First-principles data

HSE06 gives InGa3Al4N8 in P3m1 (+1.5% uniaxial strain along [0001]) a computed direct gap E_g,dir of 2.454 eV, a hole effective mass (harmonic mean over directions) of 0.796 mₑ, an E_strain of 2.782 meV atom⁻¹ and an axial stress under uniaxial loading (tensile positive) of 6.671 GPa.